We ran PBEsol+SOC on NpCuAsO [P4/nmm] and found that its density of states within about 0.2 eV of the Fermi energy is 1.355 states/eV per atom, its largest atomic spin magnetic moment is 2.858 μ_B and its maximum on-site orbital magnetic moment (absolute value) is 2.387 μ_B.